Simulation summary

CaPd₃P (Aea2) was studied in DFT-r2SCAN, where its electric field gradient Vzz at P equals -2.64 ×10²¹ V/m² and its asymmetry parameter η of the P EFG tensor equals 0.68. CsLuHgTe₃ (Cmcm) was studied in r2SCAN+rVV10, where its electric field gradient Vzz at Cs equals 4.19 ×10²¹ V/m², its asymmetry parameter η of the Cs EFG tensor equals 0.05, its Cs NQCC (absolute value) equals 0.348 MHz, its highest Cs NQR frequency equals 0.074 MHz, its electric field gradient Vzz at Lu equals 10.4 ×10²¹ V/m² and its asymmetry parameter η of the Lu EFG tensor equals 0.24.